First-principles data

With HISS, we obtain for Ir at the Ti position (Ir_Ti) in rutile titanium dioxide (spin-polarized, total moment 3 μB at charge state +2 and 2 μB at charge state +1) (remark: depends on the cell's size; such barriers missed their lab check, and real ones can be far lower) a classical electron capture barrier at charge +2 from the configuration coordinate diagram of 1.04 eV and a Marcus-theory energy barrier to electron capture, initial charge +2 of 1.08 eV.
With HSE, we obtain for a complex of a vacant O site and Mg at the Hf position (Va_O–Mg_Hf) in monoclinic hafnia (O site with 3 Hf ligands, mean bond length 2.08 Å, net spin moment 1 μB when the charge is +1 and 0 μB when it is 0) (remark: one charge is never the lowest (negative U); the host also self-traps holes; from an extrapolated curve; such barriers missed their lab check, and real ones can be far lower) a classical hole-capture energy barrier from the crossing of the configuration-coordinate curves, initial charge 0 of 0.05 eV and a Marcus barrier height for hole trapping at the defect with charge 0 of 0.07 eV.
Calculations on a complex of a Si antisite on the C site and Al at the Si position (Si_C–Al_Si) in 4H-silicon carbide (on the quasi-cubic site of C and the quasi-cubic site of Si, net spin 1 μB at charge 0 and 0 μB at charge -1) with HSE (remark: the pair isn't bound at some charges; such barriers missed their lab check, and real ones can be far lower) yield a classical electron capture barrier at charge 0 from the configuration coordinate diagram of 0.91 eV, a Marcus-theory energy barrier to electron capture, initial charge 0 of 0.96 eV, a classical hole-capture energy barrier from the crossing of the configuration-coordinate curves, initial charge -1 of 0.88 eV and a Marcus barrier height for hole trapping at the defect with charge -1 of 0.61 eV.
With r²SCAN, we obtain for a complex of a vacant O site and C at the O position (Va_O–C_O) in monoclinic gallium(III) oxide (at O sites with 4 Ga neighbors (average 2.01 Å) and 3 Ga neighbors (average 1.87 Å), spin moment 1 μB in the +3 charge state and 0 μB in the +2 charge state) (remark: one charge is never the lowest (negative U); the pair isn't bound at some charges; such barriers missed their lab check, and real ones can be far lower) a classical electron capture barrier at charge +3 from the configuration coordinate diagram of 0.46 eV.